DFT results

compound  space group  system  functional  remark  net spin magnetisation per cell [Bohr magnetons]  maximum site-projected spin moment [Bohr magnetons]
GaScO3  R3  Sn at the Sc position (site 1 of 2), on 1 of 8 sublattice sites  r2SCAN+D3(BJ)-ATM  -  1  0.181
BiCaBaBr  R-3m  neutral antisite Br on the Bi sublattice, 32-site supercell  WC  doubtful: a missing or small moment may come from starting with too little spin, or none  0.221  0.038
Nb2BaO6  Pbam  Ir at the Nb position, on 1 of 8 sublattice sites  vdW-DF2  -  1.999  1.046
Rb3FrTe2  P-4m2  neutral Rb vacancy defect (site 1 of 3), 24-site supercell  DFT (LDA)  doubtful: the moment doesn't fit the electron count, so bands are partly filled on this k-mesh  0.751  0.065
wurtz-stannite FeCu2SiS4  -  B at the Si position, on 1 of 4 sublattice sites  DFT (r2SCAN)  doubtful: the moment doesn't fit the electron count, so bands are partly filled on this k-mesh  16.75  3.400
rhombohedral FeBiO3  -  Be at the Bi position, on 1 of 8 sublattice sites  DFT (PBEsol)  -  0.978  3.342
MgTe  F-43m  Sn at the Te position, on 1 of 27 sublattice sites  B1WC  -  2  0.576
bandylite (H4CuBO4Cl)  -  Ge at the B position, on 1 of 4 sublattice sites  DFT (PBEsol)  -  3  0.540
chalcopyrite AlCuS2  -  Hf at the Al position, on 1 of 10 sublattice sites  MS1  -  0.997  0.581
PdSe6Cl2  P21/c  P at the Se position (site 1 of 3), on 1 of 24 sublattice sites  DFT (r2SCAN)  -  1  0.385
MnAg3P2O8  P-1  neutral Ag vacancy defect (5-fold site), 42-site supercell  PBEsol+U  -  11  3.818
KFeO2  I-42d  Rb substituting for K, 1 in 8  r2SCAN+rVV10  -  0.000  3.633
Na2TiTeO6  R3  neutral Te vacancy, 40-atom cell  MS-PBEl  -  5.999  0.791
β-NbBiO4  -  Be at the Bi position (6-fold site), on 1 of 4 sublattice sites  DFT (r2SCAN)  doubtful  1  0.186
21R-SiC  R3m  Bi substituting for Si (site 2 of 7), 4.76% Bi  DFT (PBEsol)  doubtful  0.250  0.029
Al3B2As5  Cm  neutral As vacancy defect (next to 1 B), 30-site supercell  TASK  -  0.991  0.150
4H-PbI2  -  Bi at the Pb position, x_Bi = 25%  r2SCAN+D3(BJ)  doubtful: the moment doesn't fit the electron count, so bands are partly filled on this k-mesh  0.609  0.251
MnYbSb2  P4/nmm  Pb at the Sb position (8-fold site), on 1 of 16 sublattice sites  DFT (LDA)  doubtful  0.008  2.930
Ge2AlTaO6  -  Bi at the Ge position in a sheet, on 1 of 6 sublattice sites  rSCAN  -  1  0.282
Al5In3P6As2  Pm  Hg at the In position (site 2 of 3), on 1 of 6 sublattice sites  r2SCAN+rVV10  doubtful  0.226  0.049
AlGa3Se3S  P63mc  Ge at the Al position, on 1 of 6 sublattice sites  PBEsol+D3(BJ)  doubtful  0.207  0.041
Be2SSe  P-4m2  As at the S position, on 1 of 16 sublattice sites  r2SCAN+D4  -  1  0.269
Ga8TeSe4S3  P3m1  Sn at the Ga position (site 1 of 8), on 1 of 24 sublattice sites  DFT (LDA)  doubtful  0.239  0.039
ZnCd3S3Se  Cm  Cu at the Zn position, on 1 of 4 sublattice sites  DFT (r2SCAN)  doubtful: the moment doesn't fit the electron count, so bands are partly filled on this k-mesh  0.789  0.304
fluorite UO2  -  neutral interstitial Cu, 24-site supercell  OFR2  -  15  1.917
MgCN2  R-3m  Ga substituting for Mg, 6.25% Ga  DFT (r2SCAN)  -  1  0.278
Ga7Te10  R32  Ag at the Ga position (site 1 of 3), on 1 of 14 sublattice sites  r2SCAN+rVV10  doubtful  0.250  0.025
CdI2-type NiO2  -  B at the O position, on 1 of 18 sublattice sites  r2SCAN+D3(BJ)  -  1  0.391
TaY3O7  P-1  Cl at the O position (site 1 of 7), on 1 of 28 sublattice sites  DFT (PBEsol)  -  1  0.289
Sr4GeS5  I4  In at the Sr position, on 1 of 16 sublattice sites  CAM-B3LYP  -  1  0.288
CsB3H3  Fm-3m  Si at the B position, on 1 of 24 sublattice sites  TM  -  0.993  0.069
Rh2MnS4  I41/amd  Ni at the Mn position, on 1 of 4 sublattice sites  SOGGA11  -  3.001  3.876